WB4 in #194, (10-10) face, 7.6 Å thick layer | r2SCAN+SOC | E_vac − E_F: 5.33 eV
BaPd4Ge4 in I4/m, (001) surface, 7.2 Å film | WC | E_vac − E_F: 4.12 eV
Ti8C2N3 in #12, (110) face, 5.1 Å thick layer | DFT-HSE06 | E_vac − E_F: 3.41 eV
V3Mn2Al2 in #166, (10-11) face, 10.6 Å thick layer | DFT-PBEsol | E_vac − E_F: 4.44 eV
PuGe3 in Pm-3m, (111) surface, 4.8 Å film | PBEsol+SOC (remark: not the ground state) | E_vac − E_F: 3.49 eV
Ga2MnWO8 in Cmmm, (100) surface, 9.5 Å film | r2SCAN+rVV10 | E_vac − E_F: 7.08 eV
ZrTaSn2Se8 in #10, 2D sheet, 1 monolayer | HSE12 (remark: doubtful) | E_vac − E_F: 5.47 eV
CoRuP2 in #11, (001) face, 11.5 Å thick layer | DFT-r2SCAN | E_vac − E_F: 5.28 eV
Ba2Pt, (11-20) slab, thickness of about 9 Å, with substitution of the outermost Pt by Cu | DFT-PBEsol | E_vac − E_F: 2.48 eV
Pb3SeTe2 in #59, (100) face, 6.7 Å thick layer | DFT-PBEsol | E_vac − E_F: 4.48 eV
Mg5Sb in #65, (100) face, 11.1 Å thick layer | DFT-r2SCAN | E_vac − E_F: 3.67 eV
Ag2In3Sn2 in C2/m, (100) surface, 8.3 Å film | HSEsol+SOC | E_vac − E_F: 4.10 eV
Zr3O, (10-10) slab, ca. 8 Å thick | DFT (LDA) | E_vac − E_F: 2.79 eV
Rb2TcBr2I4 in C2/m, (001) surface, 18.9 Å film | DFT-r2SCAN (remark: doubtful: a label or description may not fit the structure that was computed) | E_vac − E_F: 5.36 eV
Sc2SiSe in Cmcm, (001) surface, 7.4 Å film | DFT (LDA) | E_vac − E_F: 3.73 eV
CaSn4Se6 in #35, (100) face, 8.7 Å thick layer | DFT-r2SCAN | E_vac − E_F: 4.89 eV